Simulation summary

DFT (r2SCAN) predicts that tetragonal (P42/nmc) HfO2 with Y on 3.12% of the cation sites and P on 3.12% of the cation sites (stress-free, one quasi-random Hf30YPO64 cell) (remark: not checked against measurements; the tetragonal cell is distorted, and is tetragonal only on average; the cell is held, and may deform if free) has a mean optical permittivity of 4.63.
DFT (PBEsol) predicts that polar orthorhombic (Pca21) HfO2 with Al on 3.12% of the cation sites and P on 3.12% of the cation sites (stress-free, one quasi-random Hf30AlPO64 cell) (remark: not checked against measurements; a more distorted form of the stress-free polar phase is lower) has a mean optical permittivity of 5.02.